DD-PBE0 on HSE06 geometries run on monoclinic hafnia, (Ti_Hf–S_O) defect complex, charge +1, spin 1/2, on the O site with 3 Hf at a mean 2.08 Å, about C1 symmetry, nucleus: S with 1 O at 2.27 Å, 1 Ti at 2.32 Å and 3 Hf at 2.49 to 2.87 Å, part of the defect and with the most spin (remark: this charge is never the stable one) finished: ³³S NQCC = -31.6 MHz, integrated spin magnetization in the atom's Voronoi volume = 0.504 electrons